Calculated properties

DFT-PBE predicts that Cu (Fm-3m) has an enthalpy of formation of 0.00 eV atom⁻¹.